Calculated properties

Si-site As at the (113) twin boundary in the C54 phase of TiSi2, replacing Si at 2.8 Å from the GB plane, one solute per 0.72 nm² of boundary, axes chosen so that a < b < c | DFT (r2SCAN) (remark: not checked against measurements) | E_seg relative to a substitutional site in bulk TiSi2 (negative if bound): 0.00 eV
B substituting for Si at the coincidence interface of C54 TiSi2(001) with Si-terminated 3C-SiC(111), substituting for Si 1.6 Å from the interface plane, one solute atom per 0.59 nm², matched at 3:7 surface cells, rotated by 10.7°, SiC strained by 1.6% and 1%, with a the shortest axis and c the longest | DFT (r2SCAN) (remark: not checked against measurements; an idealized interface, with no sites tried inside the SiC) | E_seg relative to a substitutional site in bulk TiSi2 (negative if bound): -0.80 eV